Q: What does r2SCAN ΔSCF on r2SCAN+rVV10 geometries give for a surface Ru atom (bonded to 9 Ru, and to F of the adsorbate; 1.2 Å below the adsorbate-free surface's top heavy atom; one of 2 alike) beside intact adsorbed WF6 on Ru(0001)-p(2×2)-O (θ = 1/4, hcp sites) (adsorbate coverage of 0.99 per nm²) (remark: its lab check passed, but had no case like this; partly dissociated, with a bond stretched by over 18%; a bond of the surface opens)?
A: The Ru 3d5/2 core-level binding energy (CLBE, Fermi-level reference, aligned to one measured peak) is 279.88 eV, the Ru 3d5/2 chemical shift referenced to the substrate's own Ru 3d5/2 line is -0.12 eV, the initial-state term of ΔE_B(Ru 3d5/2) relative to the substrate line is -0.05 eV and the final-state term of ΔE_B(Ru 3d5/2) relative to the substrate peak is -0.07 eV.